Compound & System & Theory & Remark & Average energy above E$_{V}$ of the second-lowest minority-spin W d-derived level in the CB [eV] & Energy of the bottom of the second-lowest minority-spin tungsten d level in the conduction band above the valence-band maximum [eV] & top of the second-lowest minority-channel W d-like state in the conduction band above the VB edge [eV] & Occupation of the second-lowest resonant W d level in the conduction band, spin-minority channel [%] & Localisation on W of the next-to-lowest minority-spin W d level in the conduction band [%] \\
\hline
MgZnO$_{2}$ in space group Pmc2₁ doped to 1.3×10²¹ cm⁻³ with W on the Zn sublattice (6.25% of sites) & ordered alloy, periodic array of neutral dopants, at the undoped r2SCAN lattice, site symmetry 1, no spin-orbit coupling & r2SCAN & not checked against measurements; another form is close in energy, and other methods may prefer it & 5.50 & 5.28 & 5.78 & 0.0 & 43 \\